DFT results

crystal & space group & system & method & remark & result \\
\hline
SnZrCl6 & R-3 & Sb at the Sn position (SbSn), 1-in-4 replacement & DFT-LDA & doubtful & total spin moment m_s of the cell 0.003 μB; maximum spin magnetic moment on a single atom 0.000 μB \\
Ta2RuSi2 & C2/m & - & BEEF-vdW & - & theoretical energy gap between occupied and unoccupied states 0.000 eV \\
zincblende MgTe & - & Bi at the Mg position (BiMg), 1-in-16 replacement & SCAN+rVV10 & - & substitution energy 3.68 eV \\
Sc4BiTeS2 & Pmmm & - & PET-OMat-S (machine-learned potential) & - & highest phonon frequency at q = 0 for the cell used in the calculation 274.3 cm-1 \\
Ni5PtAl2 & I4/mmm & - & EAM (force field) & - & shear modulus (VRH average) 40.54 GPa; modulus of elasticity (Hill average) 110.0 GPa; excess enthalpy over a mechanical mixture of Pm-3m Ni3Al and Pm-3m Pt3Al -24.81 meV per atom; isotropic Poisson ratio (VRH) 0.356; longitudinal wave speed c_L in a polycrystal 4.472 km/s; aggregate shear-wave velocity V_S 2.115 km/s \\
Heusler MnCo2Sn & - & Mg at the Sn position (MgSn), 1-in-8 replacement & r2SCAN+rVV10 & - & mean density of states in a window of roughly ±0.4 eV centred on E_F 0.656 states/eV per atom; degree of spin polarisation around E_F -6.99 %; total spin moment m_s of the cell 40.54 μB; maximum spin magnetic moment on a single atom 3.439 μB \\
InGa3Se4 & Pm-3m & - & MACE-MPA-0 (machine-learned potential) & - & compression modulus 54 GPa \\
AcHO2 (010) & P21/m & film thickness 12.2 Å & TPSS & - & electron affinity 1.06 eV \\
Al7P6As & Imm2 & - & DD-RSH-CAM & - & theoretical largest eigenvalue gap in the neighborhood of the Fermi level 2.344 eV; theoretical energy gap between occupied and unoccupied states 2.344 eV \\
Rb4SSe (101) & P4/mmm & film thickness 13.5 Å & HSE06 hybrid DFT & - & average nearest-neighbor distance ⟨d_NN⟩ 3.398 Å; film thickness measured between the outermost atomic centers 11.44 Å; shortest interatomic contact 3.368 Å \\
Zr3MoSi2 & Pmc21 & Cr at the Mo position (CrMo), 1-in-4 replacement & SevenNet-l3i5 (machine-learned potential) & - & substitution energy 0.65 eV \\
NiBiTe & P3m1 & Sb at the Bi position (SbBi), 1-in-9 replacement & rev-vdW-DF2 & - & substitution energy -0.11 eV \\